DFT results

| crystal | space group | system | functional | density of states within about 0.4 eV of the Fermi level [states/eV per atom] |
|---|---|---|---|---|
| Ti2VCN2 | I4/mmm, No. 139 | neutral nitrogen-on-carbon antisite defect, calculated in a cell of 30 atoms | PBEsol | 0.440 |
| Ti-Nb-Mo-Al compound Ti3NbMoAl3 | P4mm, No. 99 | aluminum-site germanium (next to 4 Al, 4 Nb and 4 Ti), 1/12 substitution | optB88-vdW | 0.938 |
| Hf4GeSi | P4/mcc | - | r2SCAN+SOC | 0.400 |
| Hf2Ti5N7 | R-3m | Pb substituting for Ti (site 3 of 3), 20% Pb | r2SCAN | 0.283 |